We ran HSE06 on gamma′-Ni₃Al (+2.4% isotropic strain within the (110) plane) and found that its min. optical phonon freq. at Γ (imag. as negative) is 198.9 1/cm. When tetragonal Sr₃CaH₈ (space group #139) is calculated with r2SCAN+D3(BJ)-ATM, the theoretical minimum vertical band gap is 1.041 eV. When trigonal Ti₂MoVN₄ (space group #156) is calculated with LDA, the net spin moment is 0.00 μB per atom. We ran rev-vdW-DF2 on tetragonal NbW₂Pd₃ (space group #123) (remark: doubtful: it includes the strain energy of another functional's geometry) and found that its heat of formation is -0.03 eV/atom.